Computed values

Li13Mg3Pd5Ge5Te3 (R3m), wavelength: 633, thickness: 10 by DFT (PBEsol) → lowest plasma energy ħω_p over all polarisations 0.13 eV, ratio of the second-largest to the largest principal plasma energy 1, transparency bandwidth above the lowest plasmon energy 0.00 eV, reflectance (633 nm) 17 %, quasi-static Q_LSPR (−ε_1/ε_2) at 633 nm 0.00, L* value 47
calcium bismuth oxide (Ca11Bi2O11) (I4/mmm) by DFT (r2SCAN) → lowest plasma energy ħω_p over all polarisations 0.00 eV, ratio of the second-largest to the largest principal plasma energy 1, flat-surface solar absorptance 50 %, visible light transmittance of a film 10 nm thick 84 %, quasi-static Q_LSPR (−ε_1/ε_2) at 633 nm 0.10, reflectance (633 nm) 53 %
rhombohedral NiF3 (R-3c) by DFT (r2SCAN) → lowest plasma energy ħω_p over all polarisations 2.47 eV, ratio of the second-largest to the largest principal plasma energy 0.93, flat-surface solar absorptance 68 %, visible light transmittance of a film 200 nm thick 6 %, quasi-static Q_LSPR (−ε_1/ε_2) at 555 nm 0.00, reflectance (555 nm) 10 %
calcium tantalum nitride (Ca3Ta4N8) (R-3m) by DFT (r2SCAN) → lowest plasma energy ħω_p over all polarisations 3.03 eV, ratio of the second-largest to the largest principal plasma energy 1, flat-surface solar absorptance 61 %, visible light transmittance of a film 200 nm thick 23 %, quasi-static Q_LSPR (−ε_1/ε_2) at 555 nm 0.00, reflectance (555 nm) 22 %
magnesium zirconium nitride (Mg3Zr4N7) (I4/mmm) by r2SCAN+rVV10 → lowest plasma energy ħω_p over all polarisations 2.03 eV, ratio of the second-largest to the largest principal plasma energy 1, flat-surface solar absorptance 63 %, visible light transmittance of a film 10 nm thick 83 %, quasi-static Q_LSPR (−ε_1/ε_2) at 1064 nm 2.96, reflectance (1064 nm) 64 %
CaLaCu2O4 (I4/mmm) by DFT (r2SCAN) → lowest plasma energy ħω_p over all polarisations 1.30 eV, ratio of the second-largest to the largest principal plasma energy 1, flat-surface solar absorptance 61 %, visible light transmittance of a film 10 nm thick 82 %, quasi-static Q_LSPR (−ε_1/ε_2) at 633 nm 0.00, reflectance (633 nm) 8 %
Lu2Hg9Ge4F24 (P-1), wavelength: 633, thickness: 10 by r2SCAN+D4 → lowest plasma energy ħω_p over all polarisations 0.00 eV, ratio of the second-largest to the largest principal plasma energy 1, transparency bandwidth above the lowest plasmon energy 3.22 eV, reflectance (633 nm) 50 %, quasi-static Q_LSPR (−ε_1/ε_2) at 633 nm 1.02, L* value 75
CaY2Te3 (Immm) by DFT (r2SCAN) → lowest plasma energy ħω_p over all polarisations 3.70 eV, ratio of the second-largest to the largest principal plasma energy 0.99, flat-surface solar absorptance 54 %, visible light transmittance of a film 200 nm thick 8 %, quasi-static Q_LSPR (−ε_1/ε_2) at 555 nm 0.00, reflectance (555 nm) 9 %
Ba4Bi3TeO12 (R-3) by r2SCAN+rVV10 → lowest plasma energy ħω_p over all polarisations 0.35 eV, ratio of the second-largest to the largest principal plasma energy 1, flat-surface solar absorptance 83 %, visible light transmittance of a film 200 nm thick 39 %, quasi-static Q_LSPR (−ε_1/ε_2) at 555 nm 0.00, reflectance (555 nm) 16 %
indium tin oxide (In3SnO6) (R-3) by DFT (r2SCAN) → lowest plasma energy ħω_p over all polarisations 3.46 eV, ratio of the second-largest to the largest principal plasma energy 1, flat-surface solar absorptance 55 %, visible light transmittance of a film 10 nm thick 98 %, quasi-static Q_LSPR (−ε_1/ε_2) at 633 nm 0.00, reflectance (633 nm) 3 %
Ta3SeS8 (P21/m) by DFT (r2SCAN) → lowest plasma energy ħω_p over all polarisations 1.11 eV, ratio of the second-largest to the largest principal plasma energy 0.43, flat-surface solar absorptance 55 %, quasi-static Q_LSPR (−ε_1/ε_2) at 1064 nm 2.29, reflectance (1064 nm) 44 %, polarization contrast in reflectance at 1064 nm 78 points
Cu5Zn3FeS9 (P31m), wavelength: 555, thickness: 200 by DFT (r2SCAN) → lowest plasma energy ħω_p over all polarisations 2.19 eV, ratio of the second-largest to the largest principal plasma energy 1, reflectance (555 nm) 29 %, quasi-static Q_LSPR (−ε_1/ε_2) at 555 nm 0.00, L* value 59, color coordinate a* -6
Ba2SnSbO6 (P4/mmm) by r2SCAN+rVV10 → lowest plasma energy ħω_p over all polarisations 1.82 eV, ratio of the second-largest to the largest principal plasma energy 0.76, flat-surface solar absorptance 75 %, visible light transmittance of a film 10 nm thick 82 %, quasi-static Q_LSPR (−ε_1/ε_2) at 633 nm 0.00, reflectance (633 nm) 19 %
Ga2AlO4 (Imma) by DFT (r2SCAN) → lowest plasma energy ħω_p over all polarisations 0.53 eV, ratio of the second-largest to the largest principal plasma energy 0.93, flat-surface solar absorptance 76 %, visible light transmittance of a film 10 nm thick 79 %, quasi-static Q_LSPR (−ε_1/ε_2) at 633 nm 0.00, reflectance (633 nm) 9 %
calcium lanthanum carbide (Ca3La2C10) (Immm) by DFT (r2SCAN) → lowest plasma energy ħω_p over all polarisations 2.86 eV, ratio of the second-largest to the largest principal plasma energy 0.74, flat-surface solar absorptance 49 %, visible light transmittance of a film 10 nm thick 96 %, quasi-static Q_LSPR (−ε_1/ε_2) at 633 nm 0.00, reflectance (633 nm) 21 %
Hg9Al2Ge4F24 (P-1), wavelength: 633, thickness: 10 by r2SCAN+D4 → lowest plasma energy ħω_p over all polarisations 0.00 eV, ratio of the second-largest to the largest principal plasma energy 0.99, transparency bandwidth above the lowest plasmon energy 2.83 eV, reflectance (633 nm) 31 %, quasi-static Q_LSPR (−ε_1/ε_2) at 633 nm 0.00, L* value 62